DFT results

| compound | space group | system | theory | result |
|---|---|---|---|---|
| In3GaO6 | R-3 | Zn substituting for Ga (site 2 of 2), 1 in 4 | PBEsol | net spin moment of the cell 1 μB; largest spin moment on one atom 0.113 μB |
| Ti2MoSi2 (titanium molybdenum silicide) | P4/mbm | W substituting for Mo (WMo), 1 in every 6 substituted | MACE-MPA-0 (machine-learned potential) | substitution energy 0.22 eV |
| (101) intermetallic Sc5Au4In surface | P4/mmm | thickness t = 9.9 Å | r2SCAN | density of states within about 0.2 eV of the Fermi level 0.804 states/eV per atom |
| (010) MgPb3S3Se surface | Cm | thickness t = 8.2 Å | r2SCAN | electron affinity 3.14 eV |